1. L10 NiPd(110), t_film = 9.4 Å: r²SCAN N(E) within ~0.2 eV of EF 1.154 states/eV per atom, spin polarization near the Fermi level -78.38 %, highest spin magnetic moment among all atomic sites 1.069 μB
2. Al5Cu2PtCo2 in P4mm, neutral point defect V_Co (site 2 of 2), 40-atom supercell: GGA-PBEsol average outward breathing displacement of the defect's nearest neighbours -0.062 Å, displacement d_max of the most displaced host atom 0.080 Å
3. SnSiGe in Cm: r²SCAN volume 25 A^3/atom
4. WZrC2(11-20) in P-6m2, t_film = 9.1 Å: MACE-MPA-0 (machine-learned potential) surface formation energy 2.5 J/m2
5. NiPdCo(11-20) in P3m1, t_film = 3.9 Å: GGA-PBEsol total magnetic moment per atom 1.0 μ_B/atom
6. TaWSe2Te2 in P3m1, point defect Cl_Se (next to 3 W), substitution level 1/8: optB88-vdW N(E) within ~0.4 eV of EF 0.477 states/eV per atom
7. InGaAlSb3 in P3m1, (11-20) surface, 6.7 Å film: PBE+D3 (remark: doubtful: it includes the strain energy of another functional's geometry) surface formation energy 0.6 J/m2
8. NiCo2Ti3Ge3 in Amm2: GGA-PBE volume 14 A^3/atom